DFT results

compound & space group & system & theory & remark & net p spin on the atom (in its PAW sphere) [electrons] \\
\hline
baddeleyite-type hafnia & - & fluorine substitutional on oxygen neighboring hydrogen at an interstitial site (F$_{\mathrm{O}}$–H$_{\mathrm{i}}$), charge -1, spin 1/2, on the O site with 3 Hf at a mean 2.08 Å, about C1 symmetry, nucleus: O with 3 Hf at 2.01 to 2.11 Å, 3.53 Å from the atom with the most spin & HSE06 & this charge is never the stable one & 0.013 \\
alpha-quartz SiO2 & P3221 & As on Si's site next to As on Si's site, charge +1, spin 1/2, about C1 symmetry, nucleus: O with 1 Si at 1.64 Å and 1 As at 1.72 Å, 1.72 Å from the atom with the most spin & HSE06 & this charge is never the stable one & 0.035 \\